DFT results

Q: What does DFT (PBEsol) give for a (10-10)-oriented surface of rhombohedral Ca4Zn3Sn (space group R-3m) (4.5-Å-thick slab)?
A: The work function is 2.80 eV.